Simulation summary

compound; symmetry; functional; result
LiMgRhO4; Imma; r2SCAN; "density of states effective mass for electrons 8.5 m_e; Nc at room temperature 6.2e+20 cm^-3; energy of the next same-spin conduction band above the lowest conduction band 0.00 eV; mh* 1.9 m_e; m*_DOS,h 5.3 m_e; effective density of states in the valence band at room temperature 3.1e+20 cm^-3"
vanadium oxide (V4O9); Cmmm, no. 65; r²SCAN+U; "density of states effective mass for electrons 4.1 m_e; Nc at room temperature 2.1e+20 cm^-3; energy of the next same-spin conduction band above the lowest conduction band 0.04 eV; opposite-spin CB edge relative to the overall CB minimum 0.62 eV; mh* 2.0 m_e; m*_DOS,h 1.7 m_e"
thallium bismuth neptunium sulfide (Tl3BiNp2S6); C2/m, no. 12; r²SCAN+rVV10; "density of states effective mass for electrons 0.41 m_e; Nc at room temperature 6.7e+18 cm^-3; energy of the next same-spin conduction band above the lowest conduction band 0.56 eV; mh* 6.7 m_e; m*_DOS,h 7.1 m_e; effective density of states in the valence band at room temperature 4.7e+20 cm^-3"
sodium thallium chloride (NaTlCl2); R-3m, no. 166; r²SCAN+rVV10; "density of states effective mass for electrons 1.3 m_e; Nc at room temperature 3.7e+19 cm^-3; energy distance from the lowest conduction band to the next 2.69 eV; mh* 0.96 m_e; m*_DOS,h 1.3 m_e; effective density of states in the valence band at room temperature 3.8e+19 cm^-3"
cesium barium protactinium sulfide (CsBa2PaS5); Immm, no. 71; r²SCAN+rVV10; "density of states effective mass for electrons 9.1 m_e; Nc at room temperature 6.9e+20 cm^-3; energy distance from the lowest conduction band to the next 0.01 eV; mh* 1.7 m_e; m*_DOS,h 4.4 m_e; effective density of states in the valence band at room temperature 2.3e+20 cm^-3"
thallium cadmium cobalt chloride (TlCdCoCl5); C2/c, no. 15; r²SCAN+U+rVV10; "density of states effective mass for electrons 6.3 m_e; Nc at room temperature 3.9e+20 cm^-3; energy of the next same-spin conduction band above the lowest conduction band 0.00 eV; mh* 2.5 m_e; m*_DOS,h 2.1 m_e; effective density of states in the valence band at room temperature 7.8e+19 cm^-3"
yttrium cobalt platinum oxide (Y2CoPtO6); P21/c, no. 14; r²SCAN+U; "density of states effective mass for electrons 3.9 m_e; Nc at room temperature 1.9e+20 cm^-3; energy of the next same-spin conduction band above the lowest conduction band 0.00 eV; opposite-spin CB edge relative to the overall CB minimum 0.03 eV; mh* 2.0 m_e; m*_DOS,h 1.4 m_e"
C8H8Br2N2O3; Cc, no. 9; r²SCAN+rVV10; "density of states effective mass for electrons 12 m_e; Nc at room temperature 1.1e+21 cm^-3; energy distance from the lowest conduction band to the next 0.00 eV; mh* 8.5 m_e; m*_DOS,h 9.7 m_e; effective density of states in the valence band at room temperature 7.6e+20 cm^-3"
KLaO2; R-3m; r2SCAN; "density of states effective mass for electrons 1.9 m_e; Nc at room temperature 6.5e+19 cm^-3; energy distance from the lowest conduction band to the next 1.41 eV; mh* 3.2 m_e; m*_DOS,h 12 m_e; effective density of states in the valence band at room temperature 1e+21 cm^-3"
Mn3Ti3Te2O16; Cm, no. 8; r²SCAN+U; "density of states effective mass for electrons 8.3 m_e; Nc at room temperature 6e+20 cm^-3; energy of the next same-spin conduction band above the lowest conduction band 0.66 eV; opposite-spin CB edge relative to the overall CB minimum 0.01 eV; mh* 5.7 m_e; m*_DOS,h 5.7 m_e"
potassium actinium hafnium oxide (K2Ac2Hf3O10); I4/mmm, no. 139; r2SCAN; "density of states effective mass for electrons 1.0 m_e; Nc at room temperature 2.5e+19 cm^-3; energy distance from the lowest conduction band to the next 0.39 eV; mh* 6.1 m_e; m*_DOS,h 9.7 m_e; effective density of states in the valence band at room temperature 7.6e+20 cm^-3"
PbCu(CO3)2; P-1, no. 2; r2SCAN; "density of states effective mass for electrons 16 m_e; Nc at room temperature 1.6e+21 cm^-3; energy of the next same-spin conduction band above the lowest conduction band 2.81 eV; mh* 3.7 m_e; m*_DOS,h 4.5 m_e; effective density of states in the valence band at room temperature 2.4e+20 cm^-3"